DFT results

(111) BeGeAs2 surface [I-42d] by DFT (r2SCAN) (remark: may be polar) -> surface energy per unit area 1.04 J m⁻²
Ga2Al2TiO8 [C2/m] by DFT (r2SCAN) -> magnetic moment per atom 0.00 μB/atom
(001) CaGa(HPO4)(PO4)·2H2O surface [P21] by r²SCAN+rVV10 -> surface energy per unit area 0.64 J m⁻²
Ga3SiCN3 [Pm] by r²SCAN+rVV10, without spin-orbit coupling, averaged at 300 K, over all directions -> direction-averaged hole mass 0.85 m0
W15PtC16 [Fmm2] by DFT (r2SCAN) -> E_form -0.06 eV atom⁻¹
MgBeSn2P4 [I-4], Ga on Sn's site by the study of a defect (r²SCAN, against HSE06's band edges, with one trapped carrier's self-interaction removed) -> defect formation energy (DFE) with EF at the center of the band gap, under defect-favoring growth conditions 0.48 eV
Lu2Se2S [Fddd] by G0W0@r²SCAN -> bandgap calculated with G0W0 2.63 eV
Mg4Se3S [R3m], interstitial H by r²SCAN+rVV10, against HSE06's band edges -> depth of the defect's deepest level from the nearer band edge 1.84 eV, donor energy level below the bottom of the conduction band 1.85 eV, acceptor level above the VBM 1.84 eV, H⁺ interstitial formation energy at the valence band edge 0.20 eV
Sr7Cu8InO16 [I-4m2] by r²SCAN+U -> magnetic moment per atom 0.00 μB/atom
LiBaYTe3 [Cmcm] by r²SCAN+rVV10 -> G 20 GPa, Young's modulus 52 GPa
α-B [R-3m], (02-21) surface by r²SCAN+rVV10 (remark: about 0.4 eV less on a face of like energy) -> semi-local DFT ionization potential (IP) 5.27 eV, EA (semi-local DFT) 3.69 eV
(001) Ba3ScSb3 surface [P21/c] by DFT (r2SCAN) -> Ead (intact H2O, r2SCAN) -1.03 eV